PBEsol gives the Mg-Rh-Cu compound Mg₅Rh₆Cu (space group C2/m) an average DOS within approximately ±0.4 eV of the Fermi level of 0.923 states/eV per atom.
r2SCAN predicts that the Mg-La-Co compound Mg₃La₄Co₂ (space group P2/m) has an average DOS within approximately ±0.2 eV of the Fermi level of 0.957 states/eV per atom.
HSEsol gives substitutional yttrium on the zirconium site in Hf-Zr-Mn compound Hf₆Zr₂Mn (space group P-62m) (substituted fraction x = 1/6) an average DOS within approximately ±0.4 eV of the Fermi level of 0.893 states/eV per atom.
PBEsol predicts that Ga₂SeTe₂ (space group Cc) (remark: without LO-TO splitting) has an ω_max(Γ) of 266 cm⁻¹.
RS-DDH gives TaNbO5 (space group P4/nmm) a median optical transition energy E_med of 8.733 eV.
PBEsol gives Ge₂Te₂S (1 0 0) (space group Cmc2₁) (7.7 Å thin film) an average DOS within approximately ±0.2 eV of the Fermi level of 0.420 states/eV per atom.
r2SCAN predicts that Ta3WCu4Al4 (space group Cm) has an a of 8.461 Å, a cell parameter along the b axis of 5.001 Å and a c of 7.989 Å.
r²SCAN+SOC gives a neutral yttrium vacancy (next to 3 Ge) in yttrium gold germanide (Y₈AuGe₅) (space group I-4) (28-atom simulation cell) an average DOS within approximately ±0.4 eV of the Fermi level of 0.469 states/eV per atom.